According to PBE, MnGaTe2I (P2/m) has a magnetization M of 0.00 μB per atom.
At the PBE level, BiFeO3 (R3m) (at 2.5 GPa) (remark: doubtful) shows a magnetization M of 0.54 μB per atom. When BiFeO3 (perovskite) is measured, the saturation moment per atom is 0.01 μB (in a saturating field, 5 K, weak ferromagnetism of canted antiferromagnet, epitaxial film, SQUID magnetometry).
According to PBEsol, Fe4SeTe3 (P-6m2) has a magnetization M of 0.78 μB per atom.
According to PBE, Zr2CrB2 (#127) (in the Nb2CrB2 lattice) has a magnetization M of 0.07 μB per atom.
According to PBE, CoNiCuAl (#216) (remark: not the ground state) has a magnetization M of 0.23 μB per atom.
According to PBE+U, GdFe2Ni6Si3 (#15) has a magnetization M of 0.20 μB per atom.
According to PBE, MgHfFe2Pt2 (#44) ((001) plane strained biaxially by +2%) has a magnetization M of 0.82 μB per atom.
At the PBEsol level, LiMnRhO4 (#74) (+2% uniaxial strain parallel to [100]) shows a magnetization M of 0.43 μB per atom.
According to revTPSS, SrVO3 (Pm-3m) (on the lattice of SrMoO3) has a magnetization M of 0.20 μB per atom.
At the PBEsol level, RuCo2 (#164) (remark: not the ground state; doubtful) shows a magnetization M of 0.88 μB per atom.
At the PBEsol level, MnPtNiGa (#216) shows a magnetization M of 1.04 μB per atom.
At the PBEsol level, MnFe2Co4Ni5 (#47) shows a magnetization M of 1.34 μB per atom.
According to PBEsol, MoFePt2 (Pmmm) has a magnetization M of 0.00 μB per atom.
According to AM05, Sr2HfFeO6 (#225) (+1.6% biaxial strain in (001), no Poisson relaxation) has a magnetization M of 0.20 μB per atom.
At the LDA level, CaTiCl5 (#15) shows a magnetization M of 0.14 μB per atom.
At the PBE level, Mn2Fe2Hg9 (#217) shows a magnetization M of 0.92 μB per atom.